First-principles data

Calculations on SnGeSi (Cm) (+0.8% biaxial strain in the (100) plane) with PET-OMat-S (machine-learned potential) yield a volume of 27 Å³ per atom.
Calculations on Al8P7N (R3m) with DFT-r2SCAN yield a hole mass (harmonic mean over directions) of 0.451 m_e.